First-principles data

Compound; Symmetry; Theory; Compression modulus [GPa]
Pa2SnO6; C2/c; r2SCAN; 114
PdPtSe2; P4_2/m; r2SCAN; 118
Na5IO6; C2/m; r2SCAN; 58
SrLaPt6P2; P4/nmm; r2SCAN; 150
AlTeI; Pnma; r2SCAN; 12
InAsTe3; P2_1/m; r2SCAN+rVV10; 32
BaLa2Te4; I-42d; r2SCAN+rVV10; 47
TlSbO2; C2/c; r2SCAN; 20